Calculated properties

Within EAM (force field), rhombohedral Mo6Al7 [R-3m] (under uniaxial strain of +1.6% in the [11-20] direction) is found to have an energy relative to the unstrained cell of 2.452 meV/atom and a uniaxial stress, positive in tension of 3.009 GPa.
Within DFT (PBEsol), GeSi3 [C2] (-3% biaxial strain in the (001) plane) is found to have an energy relative to the unstrained cell of 20.21 meV/atom and a mean in-plane stress, positive in tension of -4.945 GPa.
monoclinic Co3Ni2Si10 [C2/m] (biaxially strained by +2.4% in the (001) plane) was studied in GFN1-xTB (tight binding), where its energy relative to the unstrained cell equals 6.854 meV/atom and its mean in-plane stress, positive in tension equals 3.104 GPa.
α-zirconium (under uniaxial strain of -1% in the [11-20] direction) was studied in EAM (force field), where its energy relative to the unstrained cell equals 0.666 meV/atom and its uniaxial stress, positive in tension equals -0.897 GPa.
Within DFT (PBEsol), zincblende cadmium(II) oxide ((110) in-plane biaxial strain of +2%, no out-of-plane cell relaxation) is found to have an energy relative to the unstrained cell of 8.341 meV/atom and a mean in-plane stress, positive in tension of 4.182 GPa.
orthorhombic Si4CGe3 [Amm2] (+1.6% [010] uniaxial strain, lateral dimensions fixed) was studied in PET-OMat-S (machine-learned potential), where its energy relative to the unstrained cell equals 2.747 meV/atom and its uniaxial stress, positive in tension equals 2.864 GPa.
monoclinic Cd6Hg2MgZnTe10 [Pm] (biaxially strained by -1% in the (001) plane) was studied in DFT (PBE), where its energy relative to the unstrained cell equals 1.668 meV/atom and its mean in-plane stress, positive in tension equals -0.682 GPa.
tetragonal HfZrTi2O8 [P-4m2] (biaxially strained by -2.4% in the (110) plane) was studied in PET-OMAD-S (machine-learned potential), where its energy relative to the unstrained cell equals 8.874 meV/atom and its mean in-plane stress, positive in tension equals -4.684 GPa.
trigonal ordered HgS0.5Se0.5 [P3m1] (biaxially strained by -0.75% in the (0001) plane) was studied in Stillinger-Weber (force field), where its energy relative to the unstrained cell equals 0.934 meV/atom and its mean in-plane stress, positive in tension equals -0.752 GPa.
Within PET-OMAD-S (machine-learned potential), beta-tin Si [I41/amd] (+2.4% uniaxial strain along [110]) is found to have an energy relative to the unstrained cell of 3.973 meV/atom and a uniaxial stress, positive in tension of 3.481 GPa.
Within GFN1-xTB (tight binding), tetragonal CoNi4Si10 [I4/mmm] (under uniaxial strain of -1% in the [100] direction) is found to have an energy relative to the unstrained cell of 0.452 meV/atom and a uniaxial stress, positive in tension of -0.675 GPa.
monoclinic ordered Ge0.875Si0.125 [C2/m] ((001) in-plane biaxial strain of +1%, no out-of-plane cell relaxation) was studied in Tersoff (force field), where its energy relative to the unstrained cell equals 2.684 meV/atom and its mean in-plane stress, positive in tension equals 1.888 GPa.